First-principles data

| compound | space group | method | formation energy [eV per atom] |
|---|---|---|---|
| Hf₂Sb₂Ta | I4/mmm | r²SCAN | -0.43 |
| SrSi4O9 | Ama2 | r²SCAN | -3.07 |
| C₄Hf₂Pb₂SnZr₄ | P-6m2 | GGA-PBEsol | -0.79 |
| AgCuNa₂PdPt | P2₁/m | r²SCAN | -0.17 |
| Gd₄O₄Se₃V | P2/m | r²SCAN | -2.94 |
| Rb2Na4MgSc4HfO12 | Pmma | HSE | -2.80 |
| RbV3W6Si18N36 | P-6m2 | r²SCAN | -1.13 |
| Sc2PS | R-3m | r2SCAN+rVV10 | -1.99 |